* HgGeF₆ (R3̄): DFT-LDA (remark: doubtful: it includes the strain energy of another functional's geometry) energy of formation -2.29 eV/atom
* RbVOBr₃Cl (P1): rVV10 energy of formation -1.67 eV/atom
* PtPd2Ga (Fmmm): PET-MAD-S 1.6 (machine-learned potential) energy of formation -0.51 eV/atom
* Ag₆Zn (C2/m): DFT-LDA (remark: doubtful: it includes the strain energy of another functional's geometry) energy of formation 0.00 eV/atom
* GaAl₂B₂Sb₅ (R3m): PET-MAD-S 1.6 (machine-learned potential) energy of formation 0.13 eV/atom
* Re₄CoNiSn₆ (Immm): r2SCAN meta-GGA energy of formation 0.25 eV/atom
* LaPt3Cu2 (P6/mmm): optB88-vdW (remark: doubtful: it includes the strain energy of another functional's geometry) energy of formation -0.69 eV/atom
* Sr₂PtAl (Amm2): BEEF-vdW energy of formation -0.61 eV/atom
* Pb2Zn3S2Se3 (R3m): r²SCAN+rVV10 energy of formation -0.65 eV/atom
* Ni₃RhAl₆ (Amm2): DFT-LDA (remark: doubtful: it includes the strain energy of another functional's geometry) energy of formation -0.62 eV/atom
* TiSi₃C₄ (Amm2): WC (remark: doubtful: it includes the strain energy of another functional's geometry) energy of formation -0.13 eV/atom
* Pt₂Si (P4/nmm): r2SCAN meta-GGA energy of formation -0.59 eV/atom; vs experiment: Pt2Si (I4/mmm): formation enthalpy = -213.4 kJ/mol